1. orthorhombic BiSb₃S₃Te₃ (space group Imm2, no. 44): DFT-HSE06 electronic DOS in a window of about ±0.2 eV centered on the Fermi energy 0.423 states/eV per atom
2. tetragonal FeV₂Si₂ (space group P4/mbm, no. 127): OFR2 electronic DOS in a window of about ±0.2 eV centered on the Fermi energy 0.630 states/eV per atom, spin polarisation near the Fermi level -20.68 %, maximum site-projected spin moment 1.330 Bohr magnetons
3. Ag3Au3O4 (space group R-3m), +2.4% uniaxial strain along [0001]: TASK electronic DOS in a window of about ±0.2 eV centered on the Fermi energy 0.707 states/eV per atom
4. SrAu3Pb (space group P4/nmm), on the lattice of SrAu3Ge: DFT-PBEsol electronic DOS in a window of about ±0.2 eV centered on the Fermi energy 0.423 states/eV per atom
5. antiperovskite Co₃CuN: WC electronic DOS in a window of about ±0.2 eV centered on the Fermi energy 1.280 states/eV per atom, spin polarisation near the Fermi level -70.41 %, maximum site-projected spin moment 1.310 Bohr magnetons
6. ErZrCo2 (space group Fm-3m): DFT (LDA) electronic DOS in a window of about ±0.2 eV centered on the Fermi energy 6.865 states/eV per atom, Fermi-surface average of vF 0.467 10⁵ m/s, maximum site-projected spin moment 0.000 Bohr magnetons
7. trigonal YLuTi₂O₆ (space group P-3m1, no. 164): DFT-r2SCAN electronic DOS in a window of about ±0.2 eV centered on the Fermi energy 0.466 states/eV per atom, spin polarisation near the Fermi level 56.32 %, maximum site-projected spin moment 0.195 Bohr magnetons
8. tetragonal Ta₂FeCu (space group P4/mmm, no. 123), in the Hf₂FeCu lattice: HISS electronic DOS in a window of about ±0.2 eV centered on the Fermi energy 0.565 states/eV per atom, spin polarisation near the Fermi level -17.01 %, maximum site-projected spin moment 3.181 Bohr magnetons